First-principles data

sublimation Ga2(C7H10F6NO2)2(Me)4(s) → Ga2(C7H10F6NO2)2(Me)4(g) (C7H10F6NO2 has SMILES COCCNCC([O-])(C(F)(F)F)C(F)(F)F), molecular crystal, SG P21/c, 2 f.u./primitive cell, hypothetical packing modeled on the In analog by PBE0-D4//rev-vdW-DF2 (remark: the same calculation in rev-vdW-DF2 missed its lab check on differences between like compounds; the molecule's bonds changed as the crystal relaxed, so its structure may be wrong; the molecule's bonding changes as it leaves the crystal) => latent heat of sublimation at 298 K 139.6 kJ/mol
solid Ga(hfac)(Me)2, disordered molecular solid treated as ordered, I41/a symmetry, primitive cell of 8 formula units, packing assumed from the corresponding indium compound by rev-vdW-DF2 (remark: this method missed its lab check on differences between like compounds; this functional's sublimation energies depend on the pseudopotentials) => latent heat of sublimation at 298 K 65.4 kJ/mol
sublimation In2(mmp)2(Me)4(s) → In2(mmp)2(Me)4(g), molecular solid, space group: P21/c, formula units per primitive cell: 2 by r2SCAN+rVV10//rev-vdW-DF2 (remark: the same calculation in rev-vdW-DF2 missed its lab check on differences between like compounds) => latent heat of sublimation at 298 K 123.0 kJ/mol
solid In(tBu)3, molecular solid, space group: P21/c, formula units per primitive cell: 4 by PBE0-D4//rev-vdW-DF2 (remark: the same calculation in rev-vdW-DF2 missed its lab check on differences between like compounds) => latent heat of sublimation at 298 K 75.0 kJ/mol
solid Mn(C14H23)2 (C14H23 has SMILES CC(C)c1cc(C(C)C)c(C(C)C)[cH-]1), 1 formula unit per primitive cell of the P-1 molecular crystal by PBE0-D4//rev-vdW-DF2 (remark: the same calculation in rev-vdW-DF2 missed its lab check on differences between like compounds) => latent heat of sublimation at 298 K 114.2 kJ/mol